Computed values

Ta-Mo-Ni compound Ta2Mo3Ni in R-3m, #166
functional: GGA-PBEsol
formation energy: -0.01 eV per atom

AcLi2BSe4 in I-42m, #121
functional: GGA-PBEsol
single-crystal elastic constant C33: 77.41 GPa
single-crystal elastic constant C44: 28.09 GPa
highest Gamma-point phonon wavenumber of the calculated cell: 558.6 cm-1
Poisson's ratio (Hill): 0.278
speed of sound (longitudinal, polycrystalline): 4.119 km/s
transverse wave speed c_T in a polycrystalline solid: 2.286 km/s

IrAu3 in I4/mmm
functional: r²SCAN
DOS within ~0.2 eV of E_F: 1.017 states/eV per atom
mean Fermi velocity ⟨v_F⟩: 2.715 10⁵ m/s
direction-averaged Drude plasma frequency: 4.212 eV
free-carrier plasma energy in the ab plane: 4.446 eV
ω_p ∥ c: 3.699 eV
(ρλ)_avg over directions: 11.80 10⁻¹⁶ Ω m²

Pd5SnAs in P4/mmm
functional: HSE06
remark: doubtful: it includes the strain energy of another functional's geometry
formation energy: -0.67 eV per atom

MnGaSi in I4/mmm
functional: HSE06
volume: 13.1 Å³ per atom

ordered Mg0.125Hg0.875S0.125Se0.875 in P3m1, #156
functional: PET-OMAD-S (machine-learned potential)
remark: without LO-TO splitting
highest phonon wavenumber at q = 0 (without LO–TO splitting): 281 cm-1

gadolinium manganese iron silicide GdMnFeSi2 in I-4m2, #119
functional: HSE06
remark: doubtful
volume: 17.2 Å³ per atom

V-Mo-Al-Zn compound V6Mo3Al2Zn in Immm, #71
functional: r2SCAN+SOC
volume: 14.1 Å³ per atom

Ba-Mg-In compound Ba2MgIn3 in Cm, #8
functional: r2SCAN+SOC
formation energy: -0.55 eV per atom

ordered Sc0.5In0.25Al0.25N in P3m1, #156
functional: MGGAC
hole effective mass m_h* harmonically averaged over directions: 0.675 m₀

LiBa2AgP2 in P-6m2
functional: vdW-DF-cx
remark: without LO-TO splitting
highest phonon wavenumber at q = 0 (without LO–TO splitting): 382 cm-1

CdCu2GeSeTe3 in Cm, #8, +0.75% (001) biaxial strain
functional: r²SCAN
remark: without LO-TO splitting
highest phonon wavenumber at q = 0 (without LO–TO splitting): 232 cm-1

AlInTeS2 in Cm, #8
functional: HSE06+D3(BJ)
remark: doubtful
hole effective mass m_h* harmonically averaged over directions: 0.458 m₀

Ag-Cu-Zn-Al compound AgCuZnAl in P4mm, #99
functional: GGA-PBEsol
single-crystal elastic constant C13: 117.5 GPa
single-crystal elastic constant C33: 127.0 GPa
single-crystal elastic constant C44: 80.53 GPa
direction-averaged Drude plasma frequency: 7.363 eV
free-carrier plasma energy in the ab plane: 7.722 eV
ω_p ∥ c: 6.588 eV

Sc-Rh-Ni compound Sc2RhNi in P4/mmm, #123
functional: HISS
lowest q = 0 optical phonon frequency ν_opt (minus sign if imaginary): 136.4 cm-1

Cu5NiCo2 in I4/mmm
functional: LDA
magnetization M: 0.42 μ_B/atom

Ti-Pd-Al compound TiPdAl in P63/mmc, #194
functional: SCAN+rVV10
volume: 14.9 Å³ per atom

Mn4BC in I422, #97
functional: HSE06
computed band gap E_g: 0.00 eV

Cd-Mg-Sn compound CdMgSn in P4/nmm, #129, fixed CdMnSn cell
functional: HSE06
DOS within ~0.4 eV of E_F: 0.321 states/eV per atom

ordered Cd0.2Zn0.8O in R3m, #160, +2% (0001) biaxial strain
functional: r2SCAN+rVV10
volume: 12.7 Å³ per atom

GaBP2 in P-4m2
functional: GGA-PBEsol
volume: 15.5 Å³ per atom

Ru4RhAl5 in P4/mmm
functional: HSE06
DOS within ~0.2 eV of E_F: 0.512 states/eV per atom

β-Sn in I41/amd, -2.4% uniaxial strain along [100]
functional: PET-OMat-S (machine-learned potential)
lowest q = 0 optical phonon frequency ν_opt (minus sign if imaginary): 56.69 cm-1

Al3As2Sb in P3m1, #156
functional: WC
hole effective mass m_h* harmonically averaged over directions: 0.226 m₀